First-principles data

Q: What does r2SCAN with HSE06 band edges give for B on Zr's site in ZrO2 (Pca21) (with the pure elements as reservoirs) (remark: not checked against measurements)?
A: The formation energy for EF in the middle of the band gap is 5.60 eV and the favoured charge state with the Fermi energy at the middle of the band gap is -1 e.

Task: estimate the r2SCAN result for an added nitrogen atom in amorphous Ru50Ta50 (in one cell, at the most stable site, with nearby atoms Ta 2.09, Ta 2.12, Ta 2.13, Ta 2.15, Ru 2.16, Ru 2.40 Å away, without zero-point energy) (remark: not checked against measurements; a learned potential made the glass).
Answer: E_sol (most stable site, per atom, vs. N2 gas) -1.99 eV

Q: What does r2SCAN+rVV10 give for one Ni atom on free-standing monolayer h-BN with a single B vacancy, at 4% biaxial tension (where it lands) (remark: this method missed its lab check)?
A: The atom–sheet distance, measured from the sheet's mid-plane is 0.58 Å.

Q: What does TASK on r2SCAN+rVV10 geometries give for the ZrN/Al0.75Sc0.25N/ZrN stack in short circuit ((0001)-oriented wurtzite film, N-terminated (111) electrodes) (8 cation planes thick, ordered alloy with zigzag chains of the rarer cation, rock-salt ZrN strained to fit the film, single domain) (remark: not checked against measurements; an electrode reconstructed; an interface reacted)?
A: The Ez in the film (+z along the out-of-plane polarization) is -3.4 MV/cm.

Q: What does r2SCAN+rVV10//rev-vdW-DF2 give for the reaction Mo((CH3)3CN)2Cl2(g) + 1/3 O3(g) → Mo(s) + 2 CH3C(CH3)NH(g) + 1/2 C2H4(g) + CO(g) + 2 HCl(g) (remark: this method missed its lab check, putting depositions too far uphill)?
A: The ΔEel for the reaction is 2.12 eV, the reaction free energy ΔG(T = 200 °C, pi = 1 bar for each gas) is -1.37 eV, the reaction free energy ΔG(T = 300 °C, pi = 1 bar for each gas) is -2.02 eV and the reaction free energy ΔG(T = 400 °C, pi = 1 bar for each gas) is -2.66 eV.

Q: What does B3LYP-D4/C-PCM give for the third transition state in the aqueous cleavage of the Si-N bond of SiF3-N(SiH3)2 (a cluster model of silicon nitride) by water (helped by NH3) (3 further explicit waters, etchant at 1 mol/L, associative path; at this point: H transfer)?
A: The Si-N bond distance (bond to the leaving group) is 1.919 Å and the magnitude of the imaginary vibrational frequency is 1032 1/cm.

Q: What does rev-vdW-DF2//r2SCAN+rVV10 give for the reaction SiH2(NEt2)2 → SiH(NEt2)2* + H* (SiH2(NEt2)2 = bis(diethylamino)silane) at a full inhibitor layer of (dimethylamino)trimethylsilane (bound by SiMe3(NMe2) → SiC5H14N* + ½ H2; 1.9 per nm²), less one molecule per cell, on clean (0001) facet of Ru (1.57 nm² cell) (remark: not checked against measurements; the inhibitors move aside, over an unknown barrier)?
A: The energy of the transition state with respect to the separated reactants is -3.29 eV, the reaction barrier from the adsorbed state is 0.00 eV and the reaction energy before product desorption, relative to the separated reactants is -3.40 eV.

Task: estimate the PBEsol result for wurtzite AlN co-doped with In (4.17% of cation sites) and Lu (4.17% of cation sites) (stress-free, one quasi-random Al44In2Lu2N48 cell).
Answer: piezoelectrically stiffened longitudinal sound velocity along the c axis 9.53 km/s